Simulation summary

Crystal  Case  Theory  Remark  Minimum P-Ir internuclear distance [Å]  Minimum P-P internuclear distance [Å]  Phosphorus solute charge by Bader partitioning [e]  Normal expansion relative to the clean grain boundary [Å]
P at the symmetric Σ11 (113)[1-10] tilt GB in face-centered cubic Ir  sitting substitutionally on Ir positions, solute excess counted as 8.16 solute atoms per nm²  r2SCAN  the solute changed the boundary's structure  2.37  2.72  0.27  -0.28